First-principles data

rev-vdW-DF2//r2SCAN+rVV10 gives SiH<sub>3</sub>(NiPr<sub>2</sub>) adsorbed on Cl-terminated Si(100)-(2×1) with one Cl per dimer atom (coverage 0.85 per nm², intact) (remark: not checked against measurements) an E<sub>ads</sub> (negative for stable adsorption) of -0.39 eV.
r2SCAN-D4//ωB97X-D3(BJ) predicts that the association complex formed by SiHCl<sub>3</sub> and AlI<sub>3</sub> in the gas phase before they exchange ligands to yield SiHCl<sub>2</sub>I and AlClI<sub>2</sub> (singlet) (remark: not checked against measurements) has a H<sub>rel</sub> (298 K, separated reactants as zero) of -22.2 kJ mol⁻¹.
LAK on r2SCAN geometries gives a Ga atom (bonded to 4 O at 1.81 to 1.88 Å) in In-Ga-Zn oxide (amorphous, 1:1:2 metal atomic ratio) (defect-free, quenched sample 3) (remark: such values missed their lab check; a learned potential made the glass) a ⁷¹Ga NMR quadrupolar coupling parameter C_Q of 16.4 MHz.
rev-vdW-DF2 gives the reaction CpH* → (Cp)* + H* on Ni-terminated δ-Ni2Si(100) (axes b < a < c) (remark: this method missed its lab check) an activation barrier relative to the adsorbed reactant of 1.05 eV and a saddle-point energy with respect to the gaseous reactant of -1.10 eV.
r2SCAN+rVV10 gives the reaction Si-N + H2O → Si-OH + H-N of one molecule with one Si-N bond in amorphous Si<sub>52</sub>N<sub>56</sub>H<sub>16</sub> (a model of Si-rich SiN:H at 13 at.% H concentration) (at one 1.75 Å bond picked as typical, with the attacked Si bonded to 1 H and 3 N, and the leaving N to 3 Si at angles of 108° and 125° to the bond, with the molecule beside it, before it reacts) (remark: the glass is a bond-switching model; other bonds change too) a separation between the Si under attack and the departing N of 1.74 Å, a Si···O separation of the attacked centre and the guest molecule's O of 3.84 Å, a separation of the migrating hydrogen from the molecule-derived oxygen of 1.00 Å and a distance of the transferred hydrogen atom from the leaving nitrogen atom of 3.38 Å.
a mean-field microkinetic model on RPBE//rev-vdW-DF2 (worse than guessing on published processes) gives thermal ALD of RuSi on Ru/Si-terminated CsCl-type RuSi(110) from RuF5, then SiH2Cl2 (doses: 10 Pa for 2 s then 100 Pa for 10 s, with 5 s purges) (remark: this model missed its lab check; some by-products' volatility is assumed; saturation is unsure, as dense layers rebuild the surface; self-limited growth, off the film's composition) a net Ru growth per cycle at 200 °C of 3.1 atoms/nm² and a net Si growth per cycle at 200 °C of 4.7 atoms/nm².
HSE06 gives an aluminum vacancy defect (Vac<sub>Al</sub>) in α-aluminum oxide (charge -2, spin 1/2, about C1 symmetry, nucleus: O with 3 Al at 1.87 to 1.99 Å, with the most spin) a ¹⁷O A-tensor eigenvalue of smallest magnitude of 70.6 MHz, a ¹⁷O principal hyperfine coupling constant (middle by magnitude) of 70.7 MHz, a ¹⁷O A-tensor eigenvalue of largest magnitude of -301 MHz and a core spin-polarisation contribution to A<sub>iso</sub>(¹⁷O) of 104 MHz.
r2SCAN+rVV10 gives the reaction F(g) → F(surface) on F/Cu(111) with 1.5 F atoms nm⁻² adsorbed on the originally clean surface (0.66 nm² cell) (remark: this method missed its lab check) a coverage-averaged reaction energy, 0 → this coverage of -4.06 eV.
B2GP-PLYP-D3(BJ)//ωB97X-D3(BJ) predicts that the gas-phase ion-pair formation e⁻ + Hdmamp → (CH3)2NCH2C(CH3)2⁺ (rearranged) + OH⁻ + e⁻ (parent molecule: 1-dimethylamino-2-methyl-2-propanol) (remark: not checked against measurements) has a 0 K thermochemical threshold energy of 7.63 eV.
HSE06 on r2SCAN geometries predicts that an O atom (bonded to 1 In and 2 Zn; 3.65 Å from the defect) at an O vacancy holding one H (charge +1; as H on metal; the missing O was bonded to 1 In, 1 Ga and 2 Zn; nearest metals Ga at 1.7 Å, In at 2.2 Å, Zn at 2.9 Å, Zn at 3.0 Å and Zn at 3.0 Å) in In-Ga-Zn oxide (amorphous, 3:1:2 metal atomic ratio) (remark: such values missed their lab check; a learned potential made the glass; includes a lasting rearrangement of the glass) has a C_Q (e²qQ/h) of ¹⁷O of 2.63 MHz.
r2SCAN predicts that wurtzite AlN doped with 41.7% Gd on the cation sites (stress-free, one quasi-random Al28Gd20N48 cell) (remark: not checked against measurements) has an a-axis length of 3.425 Å and a unit-cell parameter c of 5.309 Å.
B2GP-PLYP-D3(BJ)//ωB97X-D3(BJ) predicts that the gas-phase ion-pair formation e⁻ + MoOF4 → MoF4⁺ + O⁻ + e⁻ (remark: not checked against measurements) has a 0 K thermochemical threshold energy of 14.21 eV.